Calculated properties

[HSE06 + SOC] In2SiTe6 (C2/c, no. 15): S (undoped, τ ∝ 1/DOS, 600 K) = -843 uV/K, S (undoped, τ ∝ 1/DOS, 900 K) = -551 uV/K
[r²SCAN + SOC] inverse perovskite Sr3SbN (remark: The undoped crystal's own electrons and holes change the coefficient by 10 μV/K or more up to 10¹⁸ per cm³ at 600 K and up to 10¹⁹ at 900 K, and the second set's often at heavier doping and lower temperature too. Those values, of which some even have their sign reversed, hang on the gap, and on giving electrons and holes the same relaxation time. r2SCAN usually makes a gap too narrow. HSE06 gives these bands a gap of 0.86 eV): S (undoped, τ ∝ 1/DOS, 300 K) = -175 uV/K, S (undoped, τ ∝ 1/DOS, 600 K) = -184 uV/K, S (undoped, τ ∝ 1/DOS, 900 K) = -182 uV/K